Crystal, Symmetry, Case, Method, Result
Sr2Bi2O2Se3, C2/m, "(010) surface, 4.1 Å film", r2SCAN, average distance from each atom to its closest neighbor 2.333 Å; separation of the film's two opposite outermost atomic planes 2.543 Å; closest atom–atom distance 2.080 Å
HgTlF6, P-1, "sheet, 1 layer", rev-vdW-DF2, average distance from each atom to its closest neighbor 2.078 Å; height difference Δz between the highest and lowest atoms 2.886 Å; length of lattice vector a 5.589 Å; b 5.601 Å